Calculated properties

formula, space group, system, functional, "nearest-neighbour P–Ga distance, charge state +1 [angstrom]", "nearest-neighbour P–Ga distance, charge state 0 [angstrom]", "nearest-neighbour P–Ga distance, charge state -1 [angstrom]"
Ga7AlAs8, "F-43m, #216", "phosphorus interstitial defect, atomically ordered alloy", r2SCAN meta-GGA, 2.22, 2.29, 2.24